First-principles data

crystal  case  functional  result
transition state of the gas-phase abstraction Cu(acac)2 + O → Cu(CH3C(O)CHC(CH2)O)(acac) + OH  quartet path; acac: acetylacetonate  ωB97X-D3(BJ)  abs(ν_imag) 1584 1/cm; overall charge on the first reactant's atoms by Hirshfeld (stockholder) partitioning 0.13 e; excess of spin-up over spin-down electrons on the first reactant's atoms 1.52
the transition state of the gas-phase oxidative addition RuH2(PF3)3 + SiH2Cl2 → RuH2(SiH2Cl)Cl(PF3)3  singlet path  ωB97X-D3(BJ)  abs(ν_imag) 94 1/cm; bond length d_H–Si of the additional bond between the two reacting species 1.98 Å; Mayer bond order (MBO) of the additional H–Si bond linking the reactants 0.24; overall charge on the first reactant's atoms by Hirshfeld (stockholder) partitioning 0.09 e
transition state for gas-phase oxidative addition of PH3 to RhCl(CO) to give RhH(PH2)Cl(CO)  S = 1 pathway  ωB97X-D3(BJ)  abs(ν_imag) 181 1/cm; overall charge on the first reactant's atoms by Hirshfeld (stockholder) partitioning -0.10 e; excess of spin-up over spin-down electrons on the first reactant's atoms 1.29
the transition state of the gas-phase protolysis MoO2(acac)2 + CH3OH → MoO2(CH3O)(acac) + Hacac  singlet path; Hacac: acetylacetone (enol), acac: acetylacetonate  ωB97X-D3(BJ)  abs(ν_imag) 636 1/cm; overall charge on the first reactant's atoms by Hirshfeld (stockholder) partitioning -0.06 e